DFT results

Formula  Space group  Case  Method  Remark  Result
gas-phase dissociation MoCl3(NEt2)⁻ → MoCl3 + NEt2⁻  -  -  ωB97M-V//ωB97X-D3(BJ)  not checked against measurements  dissociation energy at 0 K 4.40 eV
ZrO₂:Sc (Pca2₁, 6.25% cation-site substitution, 1.56% of O sites vacant for charge balance)  -  (111)-oriented film at -2% epitaxial strain, biaxial, one Zr₃₀Sc₂O₆₃ special quasirandom structure, uniform switching through the Pbcm phase, oxygen ions passing through the cation planes  r2SCAN+rVV10  -  mean travel of the anions relative to the cations 0.686 Å; effective charge of an anion over its travel -2.00 e
Pt(111) with 0.9 F/nm² on the terrace  -  etch step *PtF4 + *F → PtF5(g) (the Pt is an adatom, and takes F from the terrace), 1.07 nm^2 surface supercell  RPBE//r2SCAN+rVV10  not checked against measurements; its electronic state is in doubt; the open-shell product is less sure  desorption energy of the gaseous product 2.06 eV
amorphous In-Ga oxide (In:Ga = 2:1)  -  O atom (neighbours Ga at 1.79 Å (which has 4 O), Ga at 1.80 Å (4 O); 2.17 Å from the defect) at an O vacancy holding one H (charge +1; as H on metal; the missing O was bonded to 2 In and 1 Ga; nearest metals In at 1.9 Å, In at 2.1 Å, Ga at 2.6 Å, Ga at 3.1 Å and Ga at 3.3 Å)  LAK ΔSCF on r2SCAN geometries  not checked against measurements; a learned potential made the glass; without the cell's charged background, about 0.2 eV higher per unit of positive charge  core-level O 1s binding-energy shift (relative to its element's mean in the defect-free film) -0.59 eV
conversion of surface-bound Me-amd and H₂O into surface-bound HMe-amd and OH on nickel (111)  -  HMe-amd: N,N'-dimethylacetamidine, Me-amd: N,N'-dimethylacetamidinate  RPBE//rev-vdW-DF2  not checked against measurements  reaction energy (each species adsorbed separately) 0.29 eV
dried a-SiO₂ slab with a free OH coverage of 1.4 nm⁻² and strained Si exposed at the surface  -  C atom (in CH3; bonded to 3 H, and to Si of the surface) of reacted GaMe3 (split into C2H6Ga (on O) and CH3 (on Si)), coverage 0.69 × 10¹⁴ cm⁻²  r2SCAN+rVV10  one small patch, and a learned potential made the glass; the surface is metastable, as it has a lower form; other products may be lower  bond length C-H 1.09 Å; bond length C-Si (to the surface) 1.84 Å; height above the adsorbate-free surface's top heavy atom 0.1 Å
SiCl₂CH₃* → CH₃* + SiCl₂* on Co(0001)  -  -  RPBE//rev-vdW-DF2  -  activation barrier from the adsorbed reactant 0.91 eV
diamond cubic Si  Fd-3m  Br migration by the interstitial mechanism, path: the lowest for long-range travel, charge +1  DFT (r2SCAN)  a change of spin could lower the barrier; a rival form or path lies close; this method missed its lab check  migration volume (positive if pressure raises the barrier) 3.1 Å³; slope of the migration barrier with tensile biaxial strain in the (001) plane (minimum over orientations) -75 meV/%; slope of the migration barrier with tensile biaxial strain in the (001) plane (maximum over orientations) 78 meV/%; slope of the migration barrier with tensile strain under uniaxial stress along [110] (minimum over orientations) -35 meV/%; slope of the migration barrier with tensile strain under uniaxial stress along [110] (maximum over orientations) 77 meV/%
SiHCl₂ adsorbed on Si-terminated TiSi₂(111) (Strukturbericht C54)  -  -  optB88-vdW//rev-vdW-DF2  the same calculation in rev-vdW-DF2 missed its lab check  formation energy (against HCl(g), SiH4(g) and H2(g)) -2.34 eV
a Si dangling bond (backed by three N) near the interface of Si3N4 on the polar faces of GaN  -  1.0 Å into the amorphous Si3N4 from interface 2, the N face, (000-1), of GaN against Si3N4, total charge 0, reaction: Si• + H2O → Si-OH + H  RPBE  one path at one site in one model; the released atom ends up bonded, not free; no saddle lies above both ends; not checked against measurements  energy of the transition state relative to the neutral dangling bond alone and H2O in the gas 1.36 eV
a regular Ge-O bond near the interface of GeO2 on Ge(001)  -  1.4 Å into the amorphous GeO2 from interface 1, total charge 0, reaction: Ge-O + HF → Ge-F + H-O  r2SCAN+rVV10  one path at one site in one model; may include a change elsewhere in the stack; the bonds that change differ from those named; more than one step, with one saddle converged; not checked against measurements  energy of the transition state relative to the neutral site alone and HF in the gas 0.02 eV
Al-doped SiGe (F-43m, 6.25% of Ge sites substituted, 1.5×10²¹ cm⁻³)  -  non-SOC calculation, ordered alloy host at its undoped r2SCAN lattice constants, periodic neutral impurity array  DFT (r2SCAN)  the same calculation in HSE06 missed its lab check  computed change in the band gap (undoped host with as many holes in jellium) 0.032 eV; optical effective mass (undoped host with as many holes in jellium) 0.349 m_e; unscreened plasma energy (undoped host with as many holes in jellium) 2.41 eV
amorphous WO3 with 4.1 OH per nm² (a model of tungsten's native oxide)  -  reaction RuCp2 → C10H9Ru* + H* (by C-H scission; RuCp2 = bis(cyclopentadienyl)ruthenium), 1.46 nm² cell  rev-vdW-DF2//r2SCAN+rVV10  not checked against measurements; one patch of a glass that a learned potential made  reaction energy (from the separated reactants to the adsorbed products) 0.38 eV
gas-phase reaction HfCpCl3 + Si(OH)2(OSiH3)2 → Hf(OSi(OH)(OSiH3)2)Cl3 + CpH  -  second reactant: a molecular model of a geminal silanol; surface modeled: silica  PBE0-D3(BJ)//ωB97X-D3(BJ)  not checked against measurements; the new group bends back onto the metal, which a surface may not allow  reaction enthalpy at 298 K 7.9 kJ/mol
gaseous SiCl(SH)  -  name: chloro(sulfanyl)silicon  ωB97M-V//ωB97X-D3(BJ)  -  Si 3s share of the orbital emptied by vertical ionization 30 %; Si 3p share of the orbital emptied by vertical ionization 27 %; S 3p share of the orbital emptied by vertical ionization 24 %; Cl 3p share of the orbital emptied by vertical ionization 16 %; root-mean-square radius of the orbital emptied by vertical ionization 1.9 Å
otherwise clean Si0.5Ge0.5(001)-2×1  -  reaction Cl* + H* → HCl(g) (recombinative desorption) at neighbouring atoms of two dimers in one row (Si-Cl and Si-H), 2.46 nm² cell  rev-vdW-DF2//r2SCAN+rVV10  r2SCAN+rVV10 missed its lab check on barriers; no saddle was found; one random arrangement of the alloy  activation barrier 2.41 eV
Ni2Al3  P-3m1  Al on Ni's site paired with one Ni vacancy  RPBE  not checked against measurements  binding energy (positive if they attract) (Ni vacancy and Al on Ni's site) 0.17 eV
the aqueous equilibrium [In(H2O)6]³⁺ + C5H7NO4²⁻ ⇌ [In(C5H7NO4)(H2O)3]⁺ + 3 H2O  -  ligand, in any protonation state: L-glutamate  ωB97M-V/SMD//B3LYP-D4 with 12 explicit outer waters plus a DLPNO-CCSD(T) correction found without them  the same calculation in ωB97M-V/SMD missed its lab check; the method's mean absolute error on like measurements is 2.3 log units  log10 of the binding constant at 25 °C 16.4
atomic Cl adsorbed on Mo(110) precovered with 5.3 O per nm²  -  1.12 nm² cell  rev-vdW-DF2  this method missed its lab check on clean surfaces  adsorption energy (negative if bound) -4.15 eV; change in adsorption energy from the clean surface (positive if weaker) 0.27 eV
β-Si₃N₄(0001) surface with 6.0 Cl atoms and 6.0 NH groups per nm²  -  reaction Cl* + BuSH → SBu* + HCl (BuSH = butanethiol), 1.50 nm² slab cell, gas phase at 10 Pa  transition-state theory on ωB97M-V//r2SCAN+rVV10  r2SCAN+rVV10 missed its lab check on sticking probabilities  Arrhenius activation energy of the reaction from the adsorbed state (250 °C) 2.06 eV; log10 of the rate constant of the reaction from the adsorbed state in s⁻¹ (250 °C) -9.0; log10 of the reverse rate constant in s⁻¹ (250 °C) -5.3; log10 of the reaction probability per collision (250 °C) -22.4
non-crystalline Ga-Zn oxide of metal composition Ga:Zn = 5:1  -  O atom (bonded to 4 Ga; 2.86 Å from the defect) at interstitial H (charge -1; as a hydroxyl; nearest metals Ga at 2.3 Å, Zn at 2.8 Å, Ga at 3.0 Å, Ga at 3.1 Å and Ga at 3.1 Å)  DFT (r2SCAN)  not checked against measurements; a learned potential made the glass; metals trap two of the electrons, and in HSE06 such forms are almost never as stable as charge +1; without the cell's charged background, about 0.2 eV higher per unit of positive charge; with the core hole its sign may differ  initial-state O 1s binding-energy shift (relative to its element's mean in the defect-free film) -0.36 eV; initial-state O 1s binding-energy shift (relative to the same atom without the defect) -0.18 eV
amorphous mixed oxide of indium, gallium and zinc in the atomic proportions 1:3:2  -  O atom (bonded to 1 In, 1 Ga and 1 Zn; 3.51 Å from the defect) at interstitial H (charge +1; as a hydroxyl; nearest metals Ga at 2.5 Å, Ga at 2.6 Å, In at 2.9 Å, In at 3.3 Å and Zn at 3.5 Å)  LAK on r2SCAN geometries  such values missed their lab check; a learned potential made the glass  quadrupole coupling C_Q of ¹⁷O 4.30 MHz
bare NiAl(110)  -  surface Ni atom (bonded to 6 Al and 4 Ni, and to Cl of the adsorbate; 0.2 Å below the adsorbate-free surface's top heavy atom; one of 2 alike) beside reacted SOCl2 (split into OS (on Al and Ni) and 2 × Cl (on Al and Ni)), coverage 1.08 per nm²  r2SCAN ΔSCF on r2SCAN+rVV10 geometries  its lab check passed, but had no case like this; other products may be lower  core-level Ni 2p3/2 binding energy (from the Fermi level, calibrated to one measured line) 852.51 eV; core-level Ni 2p3/2 binding-energy shift (relative to the substrate's own line) -0.36 eV; initial-state part of the Ni 2p3/2 shift (relative to the substrate's own line) -0.40 eV; final-state (screening) part of the Ni 2p3/2 shift (relative to the substrate's own line) 0.04 eV
atomic C adlayer on Si-terminated tetragonal MoSi₂(112)  -  cell cross-section 1.24 nm^2  optB88-vdW//rev-vdW-DF2  not checked against measurements; the surface itself rearranges  mean formation energy per adsorbate (2.4 per nm², against CH4(g) and H2(g)) 2.20 eV; mean formation energy per adsorbate (4.8 per nm², against CH4(g) and H2(g)) 2.23 eV
reactant complex of the gas-phase reaction Hf(CH3)2Cp2 + Si(OH)(CH3)(OSiH3)2 → Hf(OSi(CH3)(OSiH3)2)(CH3)2Cp + CpH  -  singlet; second reactant: a molecular model of a silanol beside a methyl; surface modeled: a low-k organosilicate  ωB97X-D3(BJ)  -  Hf-C distance (bond that the reaction breaks) 2.49 Å; Hf-C Mayer bond order (bond that the reaction breaks) 1.77; H-O distance (bond that the reaction breaks) 0.97 Å; H-O Mayer bond order (bond that the reaction breaks) 0.86; Hf-O distance (bond that the reaction forms) 3.69 Å; Hf-O Mayer bond order (bond that the reaction forms) 0.06
amorphous HfO2 with 6.7 OH per nm²  -  reaction [C6H5N]H* + Hf(NEtMe)4 → [C6H5N]Hf(NEtMe)3* + HNEtMe (Hf(NEtMe)4 = tetrakis(ethylmethylamido)hafnium) at a full inhibitor layer of aniline (bound by aniline + OH* → C6H6N* + H2O; 4.2 per nm²), 1.19 nm² cell  rev-vdW-DF2//r2SCAN+rVV10  not checked against measurements; a higher saddle may lie on the way; an unconfirmed saddle; crowded by its periodic images; one patch of a glass that a learned potential made  activation barrier (from the adsorbed state) 2.45 eV
InGaZnO4  P2/m  Os on Ga's site, with its cations ordered, net spin 2 μB at charge +1 and 3 μB at charge 0  DFT (r2SCAN)  a lower electronic state was found; one charge would lose its carrier to a band; from an extrapolated curve; such barriers missed their lab check, and real ones can be far lower  Marcus capture barrier (electron capture at charge +1) 0.32 eV; Marcus capture barrier (hole capture at charge 0) 0.23 eV
Al(C2H5)2Cp adsorbed on Al/Co-terminated CoAl(110)  -  -  detailed balance with unit sticking on rev-vdW-DF2  this method missed its lab check on binding energies  log10 of the desorption rate constant in s⁻¹ (200 °C) -11.8; log10 of the desorption rate constant in s⁻¹ (300 °C) -6.1; log10 of the desorption rate constant in s⁻¹ (400 °C) -2.1
polar dissociation of an isolated SiFCl₂I molecule to SiCl₂I⁺ and F⁻ by electron impact  -  -  B2GP-PLYP-D3(BJ)//ωB97X-D3(BJ)  not checked against measurements  thermochemical threshold energy at 0 K 10.58 eV
the reaction Mo(N(CH3)2)2(NH2)* + H* → Mo(N(CH3)2)(NH2)* + HN(CH3)2* on Mo/N-terminated β-Mo2N(001)  -  -  harmonic transition-state theory on rev-vdW-DF2  this method missed its lab check on barriers; the saddle is only one stage's, and another may be higher; DFT didn't follow the whole path  log10 of the forward rate constant in s⁻¹ (200 °C, per site at unit coverages) -4.2; log10 of the forward rate constant in s⁻¹ (300 °C, per site at unit coverages) -1.1; log10 of the forward rate constant in s⁻¹ (400 °C, per site at unit coverages) 1.0; log10 of the backward rate constant in s⁻¹ (300 °C, per site at unit coverages) 0.9
cubic MgO  No. 225  recoiling O atom, struck atom bonded to 6 Mg, 35.7 eV transferred, single event, 184 atoms per cell, 0 K, initial momentum along [-0.38 0.53 1], 33° off the direction to a bonded atom, Mg lying 1.8 Å downrange at a lateral offset of 1.1 Å  r2SCAN molecular dynamics  -  kinetic energy of the struck atom (at 28.38 fs) 2.30 eV; kinetic energy of the struck atom (at 42.57 fs) 0.98 eV; kinetic energy of the struck atom (at 62.66 fs) 0.53 eV; kinetic energy of the struck atom (at 93.98 fs) 1.00 eV; kinetic energy of the struck atom (at 140.87 fs) 0.63 eV; kinetic energy of the struck atom (at 209.51 fs) 0.14 eV
L11 PtCu  No. 166  cell and coordinates from the r²SCAN meta-GGA  LAK + Boltzmann transport with a constant mean free path  the same calculation in r2SCAN missed its lab check; the mean Hall coefficient's sign depends on the scattering that is assumed; so anisotropic that a polycrystal's value can lie far from the mean  ordinary weak-field Hall coefficient at 295 K (negative if electron-like) (field along a) -0.463 ×10⁻¹⁰ m³/C; ordinary weak-field Hall coefficient at 295 K (negative if electron-like) (field along c) 0.658 ×10⁻¹⁰ m³/C; ordinary weak-field Hall coefficient at 295 K (negative if electron-like) (averaged over directions) -0.089 ×10⁻¹⁰ m³/C